Calculated properties

r2SCAN+rVV10 gives AgAuSnSe4 in Imma an imaginary dielectric function ε2 (interband only) at 0.5 eV of 27, an imaginary dielectric function ε2 (interband only) at 0.75 eV of 21, an imaginary dielectric function ε2 (interband only) at 1 eV of 15, an imaginary dielectric function ε2 (interband only) at 1.25 eV of 13, an imaginary dielectric function ε2 (interband only) at 1.5 eV of 9.6 and an imaginary dielectric function ε2 (interband only) at 2 eV of 7.5.
DFT (r2SCAN) gives Cr3GaC in Cmcm an average atomic basin volume of chromium from Bader analysis of 10.9 Å^3, an average atomic basin volume of gallium from Bader analysis of 16.5 Å^3 and an average atomic basin volume of carbon from Bader analysis of 10.0 Å^3.
DFT (r2SCAN) gives triclinic Zr₁₃Co₂ in P-1, triclinic a shear modulus G of 25.9 GPa, a Young's modulus E of 71.2 GPa, a Poisson's ratio ν of 0.38, a calculated density of 6.66 g/cc, a bulk modulus of 95.6 GPa and a universal anisotropy of 0.68.
DFT (r2SCAN) gives hexagonal HfZr₅ in P-62m, hexagonal a volume-normalized absorption cross section of a small nanosphere in water (400–700 nm) of 11 μm²/μm³ and a volume-normalized absorption cross section of a small nanosphere in water (700–1350 nm) of 3.7 μm²/μm³.